DFT results

Within r2SCAN+rVV10, m-WO3(001), initially bare, θ(HF) = 0.9 nm⁻² (1.08 nm² cell) (remark: from a provisional projection) is found to have a mean W–F ICOHP for added F bonded to 1 H and 1 W of -1.78 eV, a mean fluorine–tungsten bond order ICOBI for newly added fluorine bonded to 1 hydrogen and 1 tungsten of 0.17, a mean ICOHP of the F–H bonds of added F with 1 H and 1 W neighbors of -8.33 eV and an average F–H bond order (ICOBI) for added F coordinated to 1 H and 1 W of 0.56.